First-principles data

Q: What does HSE06 give for La2Ti2SiO9 (C2/m) (remark: or more)?
A: The HSE06 electron effective mass along the heaviest direction is 50 m₀.